DFT results

## orthorhombic TiSnTe4 (No. 36), with the lattice vectors of HfSnTe4
PBEsol+DMFT results
calculated bandgap energy: 0.00 eV

## BaPdGa6 (P4/mmm), +1% biaxial strain in the (001) plane
TM results
calculated bandgap energy: 0.00 eV

## Co4Ni (Immm), +2% biaxial strain in the (100) plane
vdW-DF-cx results
calculated bandgap energy: 0.00 eV

## trigonal In3AlP2Sb2 (No. 156)
B3PW91 results
calculated bandgap energy: 0.57 eV

## tetragonal Ti2Co5NiAl4 (No. 139), +1% [001] uniaxial strain
r²SCAN results
calculated bandgap energy: 0.00 eV

## hexagonal V4ZnSnC2 (No. 187)
r²SCAN results
calculated bandgap energy: 0.00 eV

## TiSHCl (R3m), +0.8% biaxial strain in the (0001) plane
r²SCAN results
calculated bandgap energy: 1.53 eV

## hexagonal HfSSe (No. 186)
DD-RSH-CAM results
calculated bandgap energy: 1.46 eV

## triclinic MnCoPd2Ni8 (No. 2)
PBEsol+DMFT results
calculated bandgap energy: 0.00 eV

## orthorhombic ScHfNO2 (No. 24), under biaxial strain of +1% in the (001) plane
mBJ results
calculated bandgap energy: 3.49 eV

## monoclinic Al2SSe2 (No. 9), -0.5% [001] uniaxial strain
DD-RSH-CAM results
calculated bandgap energy: 4.19 eV

## monoclinic RhMnNi2Se8 (No. 12), at 2 gigapascals
r²SCAN results
remark: not the ground state
calculated bandgap energy: 0.00 eV